When lithium metavanadate (LiVO3) (space group #161) is calculated with PBE, the volume is 9.8 Å³/atom.
In experiments on TlSe (I4/mcm), the band gap is 0.75 eV (tetragonal). When thallium monoselenide (TlSe) (space group #140) is calculated with HSE06+D3, the calculated band gap is 0.32 eV.
We ran r²SCAN on potassium peroxide (K2O2) (space group #189) and found that its electronic permittivity by r2SCAN is 2.46.
We ran derived from perturbation theory for the dielectric response (r2SCAN) on TaOI2 (space group #12) and found that its largest principal refractive index is 2.84 and its largest principal Born charge of Ta is 8.98 e.